Simulation summary

| Crystal | System | Theory | Remark | Result |
|---|---|---|---|---|
| pristine (-111) facet of m-ZrO$_{2}$ | S atom (in ClOS; bonded to O and Cl, and to O of the surface) of reacted SOCl2 (split into ClOS (on O and Zr) and Cl (on Zr)), coverage 0.75 per nm² | r2SCAN ΔSCF on r2SCAN+rVV10 geometries | not checked against measurements; other products may be lower; less sure, as electrons probably drifted into a level that the hole pulls down | S 2p3/2 core-level shift relative to S bonded to O and 2 Cl in gas-phase SOCl$_{2}$ -1.96 eV; final-state (screening) contribution to the S 2p3/2 binding-energy shift relative to S bonded to O and 2 Cl in gaseous SOCl$_{2}$ -1.99 eV |
| F/a-HfO$_{2}$ at 6.7 F atoms nm⁻² | S atom (bonded to H and C, and to Hf of the surface) of intact adsorbed EtSH, coverage 0.84 per nm² | PBEsol ΔSCF on r2SCAN+rVV10 geometries | not checked against measurements; one small patch, and a learned potential made the glass; the surface is metastable, as it has a lower form | S 2p3/2 core-level shift (CLS) referenced to S bonded to H and C in gas-phase C2H5SH 0.37 eV |